GGA-PBEsol gives HfNiCuIn (F-43m) an electronic DOS in a window of about ±0.4 eV centered on the Fermi energy of 0.430 states/eV per atom.
r²SCAN predicts that the (100) surface of Fe8Pt (I4/mmm) (17.1 Å film) has an electronic DOS in a window of about ±0.2 eV centered on the Fermi energy of 0.571 states/eV per atom, a spin polarization near EF of -57.34 % and a largest on-site spin moment of 3.131 Bohr magnetons.
HSE gives the point defect As(S) (site 2 of 2) in a sheet of ZrS2I2 (1 in 12) an IP of 6.03 eV.
r2SCAN+D3(BJ) gives CaMgP2Te6 (R3) a formation energy per atom of -0.53 eV per atom.
GGA-PBEsol predicts that KRuTeO6 (P312) (remark: not the ground state) has an electronic DOS in a window of about ±0.2 eV centered on the Fermi energy of 0.359 states/eV per atom, a spin polarization near EF of 62.53 %, a Voigt–Reuss–Hill shear modulus of 24.93 GPa, an isotropic Young's modulus in the Voigt–Reuss–Hill (VRH) scheme of 64.78 GPa, an elastic constant C11 of 164.1 GPa and an elastic constant C12 of 87.00 GPa.
r²SCAN predicts that the point defect Na(Nb) in NbRh3 (Pm-3m) (25% Na) has an electronic DOS in a window of about ±0.4 eV centered on the Fermi energy of 0.807 states/eV per atom.
PET-OMat-S (machine-learned potential) gives a neutral P vacancy (next to 2 Sc and 4 Y) in Y4ScP5 (I4/m) (30-atom cell, from the pure elements) a ΔEf of 2.62 eV.
r2SCAN+D3(BJ)-ATM+SOC predicts that the point defect In(Zn) in LaAuZnAs2 (P3m1) (1 in 9) (remark: doubtful) has an electronic DOS in a window of about ±0.4 eV centered on the Fermi energy of 0.182 states/eV per atom.
PBEsol+SOC gives Hf2MnO3 (P-62c) an electronic DOS in a window of about ±0.4 eV centered on the Fermi energy of 0.300 states/eV per atom, a largest on-site spin moment of 3.710 Bohr magnetons and a maximum absolute m_orb over all atomic sites of 0.007 Bohr magnetons.
r²SCAN predicts that a neutral As-on-S antisite (next to 2 As and 1 In) in a sheet of InAsS3 (20-atom cell) has a separation of the outermost nuclei along the surface normal of 6.556 Å, a mean outward NN displacement Δr around the defect of -0.065 Å and a maximum host-atom displacement of 0.102 Å.
HISS gives a sheet of MnCr2O8 (P-3) (2 layers) a computed Eg of 3.43 eV.
HISS predicts that the (11-20) surface of Hf10Ga6C (P-31m) (7.9 Å film) (remark: doubtful: it includes the strain energy of another functional's geometry) has a γ_surf of 2.24 J/m².